crystal, symmetry, case, theory, remark, highest Γ-point phonon frequency [1/cm]
Cd2Si2BiAs3, C2, -, PET-MAD-S 1.6 (machine-learned potential), without LO-TO splitting, 361
Hg3ZnTe4, Pm, -1.2% uniaxial strain along [100], DFT (r2SCAN), without LO-TO splitting, 170
In2SnTe, I-42d, -, SevenNet-0 (machine-learned potential), without LO-TO splitting, 173
Nb₇Au, P4/mmm, 8 GPa, GFN1-xTB (tight binding), without LO-TO splitting, 248
AgCu₂AsTe₄, I4̄2m, -, DFT (r2SCAN), without LO-TO splitting, 195
Ti₃C₂N, P3̄m1, +0.8% [11̄00] uniaxial strain, DFT (r2SCAN), without LO-TO splitting, 699
In₂Bi₂Se₅, P3̄m1, -1.5% isotropic strain within the (0001) plane, BEEF-vdW, without LO-TO splitting, 166
K2SeS, P63mc, +1.5% biaxial strain in the (0001) plane, DFT-PBEsol, without LO-TO splitting, 356
Rh₅Zn, P4/mmm, +0.8% isotropic strain within the (001) plane, hybrid DFT (HSE06), without LO-TO splitting, 236
SrCaBeP₂, Cmc2₁, -, PET-MAD-S 1.6 (machine-learned potential), without LO-TO splitting, 449
HfVGa, P4/nmm, -, PET-OMat-S (machine-learned potential), without LO-TO splitting, 269
SnIn₂Se₂Te₂, R3m, -, r2SCAN+rVV10, without LO-TO splitting, 182